Calculated properties

In₃AlGa₂As₆ (P31m, No. 157)
functional: GGA-PBE
lowest optical phonon at the zone centre (negative if imaginary): 47.76 cm⁻¹

InGaTe2, sheet
functional: PBE+D3(BJ)
lowest optical phonon at the zone centre (negative if imaginary): 33.38 cm⁻¹